Simulation summary

## monoclinic Sn$_{3}$AsTe$_{2}$ (C2/m), (001) slab, 6.6 Å slab
r²SCAN+rVV10 results
remark: doubtful: it includes the strain energy of another functional's geometry
E$_{surf}$: 0.4 J m⁻²

## In (P63/m), (11-20) surface, 8.8 Å film
GGA-PBEsol results
E$_{surf}$: 0.4 J m⁻²
measured: In (I4/mmm): mean surface energy = 0.63 J/m² (generally measured just below melting point)